DFT results

1. the gas-phase reaction SiH2Cl2 → SiHCl + HCl: r2SCAN-D4//PBE0-D3(BJ) reaction enthalpy at 298 K 296.5 kJ mol⁻¹
2. aluminum-substituted tetragonal HfO2 (P42/nmc) with a cation doping level of 6.25%, a compensating vacancy concentration of 1.56% of O sites and sequential dopant filling of adjacent cation layers parallel to (010) of the ferroelectric phase, Hf30Al2O63 supercell, zero stress: DFT-PBEsol (remark: not checked against measurements) shortest cell edge in the pseudocubic setting 5.043 angstrom, length of the middle pseudocubic axis 5.050 angstrom, long-axis lattice parameter of the pseudocubic cell 5.152 angstrom
3. an isolated pair of neutral Ar and Ca atoms, lowest electronic state found, head-on collision, by centre-of-mass energy: scalar-relativistic ωB97M-V (remark: not checked against measurements) closest-approach distance at 1 eV 2.383 angstrom, closest-approach distance at 3 eV 2.025 angstrom, closest-approach distance at 10 eV 1.675 angstrom, closest-approach distance at 30 eV 1.346 angstrom, closest-approach distance at 100 eV 0.983 angstrom, closest-approach distance at 300 eV 0.725 angstrom
4. isolated neutral Cl–Pd atom pair, lowest-lying state found, measured from the free-atom dissociation limit: scalar-relativistic PBE0 (remark: not checked against measurements) interatomic potential at 1.2 Å 40.96 eV, interatomic potential at 1.3 Å 25.32 eV, interatomic potential at 1.4 Å 15.15 eV, interatomic potential at 1.5 Å 8.474 eV, interatomic potential at 1.6 Å 4.099 eV, interatomic potential at 1.8 Å -0.605 eV